{"formula": "sursassite Mn2Al3Si3O11(OH)3", "xc": "AM05", "Mn spin moment [μB]": 4.13}
{"formula": "NaInTe2", "sg": "I4/mcm", "case": "on the r2SCAN+rVV10 structure", "xc": "G₀W₀@r²SCAN", "calculated Eg [eV]": 1.68}
{"formula": "Ir2S3", "sg": "Pbcn", "xc": "vdW-DF2", "cell length a [Å]": 8.824, "b-axis length [Å]": 6.245, "lattice constant c [Å]": 6.404}
{"formula": "anti-La2O3-type Mg3Sb2", "xc": "r²SCANh", "calculated direct band gap [eV]": 2.16}
{"formula": "Tl3CuNb2Se12", "sg": "P21/c", "xc": "r²SCAN, corrected for spin-orbit coupling", "E_form [eV atom⁻¹]": -0.52}
{"formula": "zircon-type YAsO4", "sg": "I41/amd", "xc": "r²SCAN+rVV10", "cell length a [Å]": 7.040, "lattice constant c [Å]": 6.289, "measured": "a = 7.039, c = 6.272 Å (chernovite, single crystal)"}
{"formula": "orthorhombic ZnSiN2", "sg": "Pna21", "case": "on the r2SCAN structure", "xc": "r²SCAN0", "calculated Eg [eV]": 5.91}
{"formula": "rock-salt CeN", "xc": "OFR2", "E_form [eV atom⁻¹]": -1.65, "measured": "formation enthalpy -340.2 kJ/mol, or -1.763 eV/atom"}